First-principles data

With G0W0@ωB97X-D3(BJ)//ωB97X-D3(BJ), we obtain for gaseous ZrCl4(CO) (name: carbonyltetrachlorozirconium) (remark: not checked against measurements) an ionization energy of occupied level 1, counted from the highest, degenerate levels grouped of 11.8 eV, an ionization energy of occupied level 2, counted from the highest, degenerate levels grouped of 11.9 eV, an ionization energy of occupied level 3, counted from the highest, degenerate levels grouped of 12.0 eV, an ionization energy of occupied level 4, counted from the highest, degenerate levels grouped of 12.5 eV, an ionization energy of occupied level 5, counted from the highest, degenerate levels grouped of 13.0 eV and an ionization energy of occupied level 6, counted from the highest, degenerate levels grouped of 13.1 eV. With PBEsol on rescaled r2SCAN geometries, we obtain for an extra B atom in amorphous Ti60Ni40 (in one cell, at the most stable site, with nearby atoms Ni 2.17, Ti 2.33, Ti 2.34, Ti 2.38, Ti 2.43, Ti 2.43, Ti 2.43, Ti 2.47, Ti 2.97 Å away, without zero-point energy) (remark: not checked against measurements; a site's energy may be too low, if the glass itself settled; a most stable site has a host atom moved to another place, and a lower one may have been missed; a learned potential made the glass) a per-atom solution energy at the ground-state site, relative to α-rhombohedral boron of -1.36 eV.